Computed values

Formula; Space group; System; Theory; Remark; Result
CaPbPd; Pnma, No. 62; at the r2SCAN equilibrium geometry, lattice constants ordered b < a < c; r²SCAN + Boltzmann transport with a constant mean free path; "this method missed its lab check; the bands' parts of the mean Hall coefficient nearly cancel, so unequal scattering could change even its sign"; "295 K ordinary Hall coeff. (low field, B along a, − for electrons, + for holes) 0.162 ×10⁻¹⁰ m³/C; ordinary Hall coefficient for B ∥ b and ω_cτ ≪ 1 at 295 K (R_H < 0 for electrons) -2.28 ×10⁻¹⁰ m³/C; ordinary Hall coefficient R_0 in the low-field limit (T = 295 K, H ∥ c, negative for electrons) -4.08 ×10⁻¹⁰ m³/C; directionally averaged low-field Hall coefficient R_0 at T = 295 K -2.06 ×10⁻¹⁰ m³/C"
the gas-phase ion-pair formation e⁻ + AlH2(NEt2) → AlH2⁻ + NEt2⁺ (rearranged) + e⁻; -; -; CCSD(T)//ωB97X-D3(BJ); not checked against measurements; thermochemical onset at 0 K 8.08 eV
Cl⁻ + TiH2⁺ (rearranged) ion-pair channel of gas-phase TiH2Cl under electron impact; -; -; PBE0-D3(BJ)//ωB97X-D3(BJ); not checked against measurements; thermochemical onset at 0 K 7.99 eV
clean W(110) surface; -; inhibitor layer of (dimethylamino)dimethyl(octyl)silane (bound by SiMe2(nOct)(NMe2) → SiC11H26N* + CH3*), surface cell area 1.48 nm²; optB88-vdW//r²SCAN+rVV10; "r2SCAN+rVV10 missed its lab check on layers' densities and losses; this form may be reached only by further steps"; number of molecules per unit area at saturation (until sites run out or further molecules gain over 1.6 eV less than the first) 1.3 molecules per nm²
Al; Fm-3m, No. 225; interstitial O paired with Mn substituting for Al, supercell with 108 lattice sites; RPBE on rescaled r²SCAN geometries; "not checked against measurements; takes r2SCAN's k-mesh correction, which is too large for this functional; may not be converged with the k-mesh; only an order of magnitude, with no vibrational entropy"; "log₁₀ K_eq for the pairing reaction X + Y ⇌ XY at 100 °C (dilute limit, concentrations normalized per host atom) 1.8; log₁₀ K_eq for the pairing reaction X + Y ⇌ XY at 400 °C (dilute limit, concentrations normalized per host atom) 1.5"
gaseous TiF4(py); -; name: tetrafluoro(pyridine)titanium; ωB97M-V//ωB97X-D3(BJ); -; "C 2p contribution to the orbital from which the electron is removed in vertical ionisation 98 %; RMS radius of the vertically ionized orbital 1.7 Å"
clean Ru(0001) surface; -; "C atom (in C6H5CoO; bonded to H, 2 C and Co; one of 5 alike) of reacted CoCp(CO)2 (split into C6H5CoO (on Ru) and CO (on Ru)), coverage 0.99 × 10¹⁴ cm⁻²"; RPBE ΔSCF on r²SCAN+rVV10 geometries; "its lab check passed, but had no case like this; other products may be lower"; binding energy of the C 1s photoemission line (zero at the Fermi level, calibrated using one measured line) 284.22 eV
BaCu2Ga; R-3m; r2SCAN structure; r²SCAN + SOC; -; average Fermi velocity 8.00 ×10⁵ m/s
clean Cu(111) surface; -; inhibitor layer of 1-octanethiol (bound by OctSH → C8H17S* + ½ H2), surface cell area 1.48 nm²; rev-vdW-DF2//r²SCAN+rVV10; r2SCAN+rVV10 missed its lab check on layers' densities and losses; "ΔE per molecule added, θ = 0 → 0.7 nm⁻² -1.60 eV; ΔE per molecule added, θ = 0.7 → 1.3 nm⁻² -1.75 eV; ΔE per molecule added, θ = 1.3 → 2 nm⁻² -1.68 eV; ΔE per molecule added, θ = 2 → 2.7 nm⁻² -1.33 eV; ΔE per molecule added, θ = 2.7 → 3.4 nm⁻² -1.56 eV; ΔE per molecule added, θ = 3.4 → 4 nm⁻² -1.87 eV"
diamond cubic Si; Fd-3m, No. 227; interstitial Al, spin magnetic moments of 1 and 0 μB in charge states +2 and +1, respectively; DD-r²SCAN; such values missed their lab check; "reorganization energy in charge state +2, from the optimized geometry of charge state +1 0.01 eV; HR factor, q = +2, starting at the q = +1 geometry 0.30; effective phonon energy at charge +2, +2/+1 configuration coordinate 34 meV; reorganization energy in charge state +1, from the optimized geometry of charge state +2 0.01 eV; HR factor, q = +1, starting at the q = +2 geometry 0.30; effective phonon energy at charge +1, +2/+1 configuration coordinate 34 meV"
gas-phase proton-transfer reaction Zn(CH3)2 + HCl → Zn(CH3)Cl + CH4; -; -; ωB97X-D3(BJ); -; "entropy of the singlet transition state relative to the separated reactants at 298 K and 1 bar -125.4 J/(mol K); zero-point vibrational energy contribution to the enthalpy of activation from separated reactants along the singlet path 0.4 kJ mol⁻¹"
otherwise clean GaN(11-20); -; "reaction OH* → O* + H* (decomposition of an adsorbed fragment; the group's H moves to a surface N atom that is three or more bonds from its site, and its O atom bonds to a surface Ga atom that is two bonds from its site) at two bonded surface atoms (Ga-OH and N-H), cell area 1.14 nm²"; r²SCAN+rVV10; charges from the smooth valence density; "AIM charge of the reacting N atom in the transition structure -1.55 e; AIM charge of the reacting Ga atom in the transition structure 1.61 e; AIM charge of the reacting O atom in the transition structure -1.23 e; AIM charge of the reacting H atom in the transition structure 0.55 e"